Q: What does r2SCAN give for monoclinic HfO$_{2}$ (011) twin boundary, La on Hf site (substitution for Hf, distance to boundary plane 2.2 Å, q = -1, one solute atom every 1.13 nm²) (remark: not checked against measurements; no finite-size charge correction; the two grains differ in potential)?
A: The segregation energy from a substitutional site in bulk HfO2 (negative if bound) is -0.87 eV.